Crystal; Symmetry; Theory; Remark; Heat of formation [eV atom⁻¹]
CrVTe4; P2/m; MACE-MPA-0 (machine-learned potential); doubtful: it includes the strain energy of another functional's geometry; -0.25
AlSc4N5; R-3m; GGA-PBEsol; -; -1.92